Calculated properties

Calculations on ZnBi2PbO6 in R3 with DFT-PBEsol yield a directional harmonic mean hole mass ⟨1/m_h*⟩⁻¹ of 3.000 mₑ.
Calculations on Cu3Mg in Pm-3m with DFT (LDA) yield an average volume per atom of 12.1 Å³ per atom.
With MS2, we obtain for InNiSb in No. 216 an electronic DOS in a window of about ±0.2 eV centered on the Fermi energy of 0.350 states/eV per atom and a mean Fermi velocity ⟨v_F⟩ of 7.125 10⁵ m/s.
Calculations on FeNiAs in No. 189 (moments aligned ↑↑↓) with PBEsol+SOC yield an electronic DOS in a window of about ±0.2 eV centered on the Fermi energy of 0.789 states/eV per atom, a largest single-site spin moment (m_max) of 1.994 Bohr magnetons, a largest single-atom μ_orb (magnitude) of 0.065 Bohr magnetons and an energy referenced to the calculation started from parallel spins of 24.31 meV per Fe atom.
With SCAN+rVV10, we obtain for copper cyanide (CuCN) in No. 183 a m_e* of 0.30 mₑ.
With DFT-PBEsol, we obtain for SrHfTeO₆ in No. 149 a m_e* of 0.52 mₑ.
With DFT-HSE06, we obtain for Ta₄CoNi₃Si₄ in No. 25 a computed bandgap energy of 0.00 eV.
Calculations on Pb₃AsO₄F₃ in No. 1 with SevenNet-0 (machine-learned potential) yield a Hill shear modulus of 8.79 GPa, a Young's modulus (Voigt–Reuss–Hill average) of 21.30 GPa, a ν (Hill average) of 0.212, an isotropic aggregate V_P of 1.995 km/s, a v_t (polycrystal) of 1.206 km/s and a θ_D from elastic constants of 145.2 K.
With DFT (LDA), we obtain for VIr in No. 123 (at the lattice parameters of VCu) an electronic DOS in a window of about ±0.2 eV centered on the Fermi energy of 1.167 states/eV per atom and a mean Fermi velocity ⟨v_F⟩ of 4.833 10⁵ m/s.
With HSEsol, we obtain for FeCo₂Ni₉ in No. 123 (at 4 GPa) a magnetic moment per atom of 1.18 μB/atom.
With DFT-PBEsol, we obtain for Ru₆SiSb in No. 123 a mass per unit volume of 11.19 g/cc, a mean nearest-neighbour distance of 2.621 Å, an a of 3.927 Å, a c lattice constant of 7.279 Å and an average Ru-site bond length (12 nearest neighbors) of 2.712 Å.
Calculations on Mo2CrTiN4 in P-3m1 with DFT-r2SCAN yield an average volume per atom of 9.4 Å³ per atom.
Calculations on dicobalt triselenide (Co₂Se₃) in No. 11 (+1% strain along [001], no Poisson relaxation) with DFT-PBEsol yield a computed bandgap energy of 0.00 eV.
With rev-vdW-DF2, we obtain for HgAlBr₄ in No. 2 a m_e* of 1.11 mₑ.
Calculations on Fe2Co in P-3m1 (-1.2% biaxial strain in the (0001) plane) with DFT-PBEsol yield an a of 3.907 Å, a c lattice constant of 2.455 Å, a mass per unit volume of 8.731 g/cc, a mean nearest-neighbour distance of 2.397 Å, a smallest first-neighbour distance of cobalt of 2.397 Å and a longest Co–X distance (X = first-shell neighbor) of 2.455 Å.
With SCAN+rVV10, we obtain for CdGa₄As₄Se in No. 8 (remark: doubtful: it includes the strain energy of another functional's geometry) an E_f of -0.40 eV/atom.